Computed values

Calculations on an F atom (in C4F4; bonded to C, and to Hf of the surface) of reacted hexafluorobutadiene (split into C4F4 (on Hf and O) and 2 × F (on Hf)) on bare monoclinic-phase HfO₂ (001) substrate (at a coverage of 0.95/nm²) with HSE06 ΔSCF on r2SCAN+rVV10 geometries (remark: its lab check passed, but had no case like this; the surface is metastable, as it has a lower form; other products may be lower) yield a F 1s binding energy (referenced to the vacuum level of the adsorbate-free surface, calibrated to one measured line) of 691.57 eV.